DFT results

compound  symmetry  system  functional  conduction band minimum below the vacuum level [eV]
CsGaS2-mC16  C2/c  (001) surface, 8.3 Å film  PBE+D3(BJ)  2.64